Simulation summary

CCSD(T)//ωB97X-D3(BJ) run on cleavage of the GeClI2–I bond in gas-phase GeClI3 (remark: not checked against measurements) finished: bond dissociation energy at 0 K = 2.34 eV
r2SCAN+rVV10 run on polar o-ZrO2 with 9.38% of the cations replaced by Ge, stress-free, one quasi-random Zr29Ge3O64 cell (remark: the polar phase is strongly distorted) finished: effective coordination number of germanium = 5.3, mean bond length around Ge = 1.897 Å, effective coordination number of zirconium = 6.3, mean bond length around Zr = 2.129 Å, effective coordination number of oxygen = 3.1, mean bond length around O = 2.098 Å
DFT-HSE06 run on a-SiO2/β-Ga2O3(010), O atom (bonded to 1 Si at 1.59 Å and 1 Ga at 1.76 Å with an angle of 131°; 1.1 Å into the amorphous SiO2 from the interface) in a stack (remark: one small model of the interface) finished: ground-state IAO charge of O = -0.88 e
PBEsol on HSE06 geometries run on diamond cubic silicon (Fd-3m), vanadium interstitial defect, charge 0, spin 5/2, about Td symmetry, nucleus: V with 10 Si at 2.49 to 2.73 Å, part of the defect and with the most spin (remark: not checked against measurements; the ground state is unsure) finished: quadrupole coupling constant e²qQ/h for ⁵¹V = 0.00 MHz
r2SCAN+rVV10 run on β-Si3N4(0001) surface with 6.0 NH2 groups and 6.0 NH groups per nm², etch step (*N)2(*NH)Ti(NH2) + HCl(g) → (*N)2(*NH)TiCl + NH3(g) (HCl replacing NH2; Ti in place of the reacting Si atom), 1.50 nm² cell finished: highest occupied level of the slab relative to the vacuum level before reaction = -4.27 eV, lowest unoccupied level of the slab relative to the vacuum level before reaction = -1.27 eV, highest occupied eigenvalue of the reacted slab, referenced to the vacuum level, with no gas-phase products present = -4.72 eV, lowest unoccupied orbital energy ε_LUMO of the slab relative to E_vac (post-step, any volatile product removed) = -1.93 eV
DFT-r2SCAN run on non-crystalline InGaZnO4, Ga atom (bonded to 4 O; 3.50 Å from the defect) at interstitial H (charge -1; as a hydroxyl; nearest metals Zn at 2.3 Å, Zn at 2.5 Å, Ga at 2.6 Å, Zn at 2.6 Å and Ga at 2.7 Å) (remark: not checked against measurements; a learned potential made the glass; metals trap two of the electrons, and in HSE06 such forms are almost never as stable as charge +1; without the cell's charged background, about 0.2 eV higher per unit of positive charge; with the core hole its sign may differ) finished: initial-state chemical shift of the Ga 1s binding energy from its mean in the defect-free film = -0.24 eV, initial-state Ga 1s core-level binding energy shift relative to the same atom in the defect-free structure = -0.28 eV
optB88-vdW//r2SCAN+rVV10 run on clean tungsten (110) surface, reaction HfCp(NMe2)3 → C11H22HfN3* + H* (by C-H scission; HfCp(NMe2)3 = (cyclopentadienyl)tris(dimethylamido)hafnium) at a full inhibitor layer of butylphosphonic acid (bound by BuPO3H2 → PC4H10O3* + ½ H2; 5.4 per nm²), less one molecule per cell,, 1.48 nm² cell (remark: not checked against measurements; from a constrained structure, not a true saddle; the reference layer relaxed to a lower form) finished: saddle-point energy relative to the isolated reactants = 5.41 eV, activation energy from the adsorbed state = 6.20 eV, shift of the transition-state energy by the inhibitor, inhibited less uninhibited surface, each at its best site = 7.93 eV
r2SCAN+rVV10 with HSE06 band edges run on In3AlAs4 (P-43m), Fe on In's site, an ordered alloy (remark: this method missed its lab check) finished: most positive stable charge state = 0.00 e, lowest stable charge state q = -1 e
HISS run on N_O defect in a-In-Zn-O (In/Zn = 1/2), at an O site originally bonded to In at 2.11 Å, In at 2.13 Å, In at 2.26 Å, In at 2.32 Å, Fermi level at the conduction band minimum, against ½N2 and ½O2 (remark: a learned potential made the glass; not checked against measurements, and a related check on crystals missed; one site in one model; includes a lasting rearrangement of the glass) finished: E_form, charge state +1 = 5.58 eV
RPBE on rescaled r2SCAN geometries run on titanium mononitride (Fm-3m), sulfur interstitial defect, S takes a site of N and pushes that atom out, under 1 bar of S2, if no compound forms (remark: not checked against measurements; the small cell strains the interstitial, raising its energy) finished: log₁₀ c_eq (dissolved S atoms per host atom, T = 100 °C) = -92.9, log₁₀ c_eq (dissolved S atoms per host atom, T = 400 °C) = -53.5, log₁₀ c_eq (dissolved S atoms per host atom, T = 800 °C) = -35.2
ωB97M-V//ωB97X-D3(BJ) run on the gas-phase dissociative ionization e⁻ + TaH2F3 → TaH2F2⁺ + F + 2 e⁻ (remark: not checked against measurements) finished: thermochemical threshold E_th(0 K) = 13.80 eV
optB88-vdW//rev-vdW-DF2 run on the reaction Ru(CH3)Cp(CO)2* + O* → Ru(CH3)Cp(CO)* + CO2* on Ru(0001) (remark: the same calculation in rev-vdW-DF2 missed its lab check; a lower path, on which other bonds change too, may exist) finished: E_a relative to separately adsorbed reactants = 1.70 eV
B3LYP-D4/C-PCM with no outer waters run on [TaF6]− in water, octahedral, singlet finished: Ta–F bond distance = 1.926 Å
rev-vdW-DF2 run on Ti-for-N substitution in a suspended h-BN monolayer finished: ground-state charge for electron chemical potential at midgap = 0.00 e
DFT-r2SCAN run on bcc molybdenum, tungsten-vacancy complex (W_{Mo}–Vac_{Mo}), in the lowest form on its migration path (remark: a rival form or path lies close; the same calculation in PBEsol missed its lab check) finished: lowest eigenvalue of the elastic dipole tensor (positive for lattice expansion) = -9.0 eV, intermediate eigenvalue of the elastic dipole tensor (positive for lattice expansion) = -9.0 eV, elastic dipole tensor, max. principal value (> 0 for expansion) = -8.9 eV
r2SCAN+rVV10 run on AlMe3 adsorbed on bare α-quartz SiO2(0001), closed by siloxane bridges, coverage 0.70 per nm², intact (remark: not checked against measurements; counts from the monomer, though the vapour can be largely dimers) finished: electronic adsorption energy ΔE_ads, exothermic negative = -0.57 eV
B2GP-PLYP-D3(BJ)//ωB97X-D3(BJ) run on reaction MoCl5(NH2)(g) + e⁻ → MoCl4(NH2)⁻(g) + Cl(g) (remark: not checked against measurements) finished: thermochemical threshold E_th(0 K) = -2.11 eV
DFT-r2SCAN run on GeSi3 (P-4m2), interstitial C, an ordered alloy (remark: may be far off, from a poor partition) finished: net atomic charge of C from Bader analysis, defect charge state +1 = -2.43 e, net atomic charge of C from Bader analysis, defect charge state 0 = -2.73 e, net atomic charge of C from Bader analysis, defect charge state -1 = -2.73 e
scalar-relativistic MP2 run on S–Sc pair (neutral atoms, isolated), lowest electronic state found, head-on collision, by centre-of-mass energy (remark: not checked against measurements) finished: distance of closest approach at 3000 eV = 0.295 Å
LC-ωPBE-D3(BJ)/SMD//B3LYP-D4 run on HF-induced Si–O bond scission in Si(CH3)2(OH)–OH (low-k OSG cluster model) in water, 3 further explicit waters, etchant at 1 mol/L, associative path (remark: this method missed its lab check) finished: ΔG(separated reactants → reactant complex) at 25 °C = 21.1 kJ mol⁻¹, relative Gibbs free energy of TS1 (Si-F bond forming and 3 H transfers, 25 °C, separated reactants set to zero) = 88.8 kJ mol⁻¹, free energy of the adduct intermediate relative to the isolated reactants at 25 °C = 89.1 kJ mol⁻¹, relative Gibbs energy of the post-reaction complex (25 °C, separated reactants as zero) = -0.4 kJ mol⁻¹
r2SCAN+rVV10 run on HfF4(100) with one added HfF4 unit, reaction Hf(py)* + pyridine(g) → Hf(py)2* (py = pyridine) at the added Hf atom (originally bonded to 6 F), 1.52 nm² cell (remark: not checked against measurements) finished: reaction energy of the ligand's uptake = -1.62 eV
PW6B95-D3(BJ)//ωB97X-D3(BJ) run on gas-phase reaction Si(CH3)3(N(CH3)2) + cyclo[OSiH2OSiH2OSiH2] → Si(CH3)3(OSiH2OSiH2OSiH2N(CH3)2), second reactant: a molecular model of a siloxane ring of three Si; surface modeled: silica (remark: not checked against measurements) finished: H(products) − H(reactants) at 298 K = -57.7 kJ mol⁻¹
ωB97M-V//ωB97X-D3(BJ) run on O⁻ formation from gaseous OsO3F by electron-induced ion-pair dissociation, leaving OsO2F⁺ (remark: not checked against measurements) finished: thermochemical threshold E_th(0 K) = 12.38 eV
PBE0-D3(BJ)//ωB97X-D3(BJ) run on gas-phase dissociative electron attachment e⁻ + SiH3(NEt2) → SiH2(NEt2)⁻ + H (remark: not checked against measurements) finished: thermochemical threshold E_th(0 K) = 2.56 eV